Computed values

formula	case	method	remark	result
near-interface Si-O bond in amorphous SiO₂/β-Ga₂O₃(-201)	1.7 Å into the amorphous SiO2 from interface 1, total charge 0, reaction: Si-O + H2O → Si-OH + H-O	RPBE	one path at one site in one model; the bonds that change differ from those named; not checked against measurements	energy of the initial state with respect to the neutral site plus free H₂O 1.54 eV; energy at the top of the minimum-energy path relative to the unreacted neutral site and isolated H₂O 1.66 eV; formation energy of the final state from the neutral site and gas-phase H₂O 0.58 eV
an O vacancy near the interface of amorphous SiO2 on monolayer MoS2	3.2 Å into the amorphous SiO2 from interface 1, total charge 0, reaction: Si-Si + H2O → Si-OH + H-Si	HISS	one path at one site in one model; an end point may not be fully relaxed; may include a change elsewhere in the stack; the reactants have a lower arrangement; not checked against measurements	energy of the initial state with respect to the neutral site plus free H₂O -0.25 eV
V_O near the orthorhombic HfO₂(100)/amorphous SiO₂ interface	5.0 Å into the amorphous SiO2 from interface 1, total charge 0, reaction: Si-Si + H2O → Si-OH + H-Si	RPBE	one path at one site in one model; may include a change elsewhere in the stack; the start differs between HSE06 and r2SCAN; not checked against measurements	energy of the initial state with respect to the neutral site plus free H₂O 0.09 eV